First-principles data

Q: What does harmonic transition-state theory on r2SCAN+rVV10//rev-vdW-DF2 give for the reaction cyclo[CH2CH2CH2CH2CH]* → cyclo[CH2CH2CH2CHCH]* + H* on Mo(111) (remark: the same calculation in rev-vdW-DF2 missed its lab check on barriers)?
A: The log10 kf(200 °C) in s⁻¹ is 10.9, the log10 kf(300 °C) in s⁻¹ is 11.3, the log10 kf(400 °C) in s⁻¹ is 11.6 and the log10 of the site-normalized backward rate constant in s⁻¹ at unit coverages, 300 °C is 4.7.

Task: estimate the harmonic transition-state theory on r2SCAN+rVV10//rev-vdW-DF2 result for the dissociation of adsorbed N2H4 into 2 adsorbed NH2 on Ru(0001) at a Cp precoverage of 1.9 nm⁻² (surface cell area 1.59 nm²) (remark: the same calculation in rev-vdW-DF2 missed its lab check on clean surfaces' barriers).
Answer: log10 kf(200 °C) in s⁻¹ 9.2, log10 kf(300 °C) in s⁻¹ 9.9, log10 kf(400 °C) in s⁻¹ 10.4 and log10 of the site-normalized backward rate constant in s⁻¹ at unit coverages, 300 °C -8.6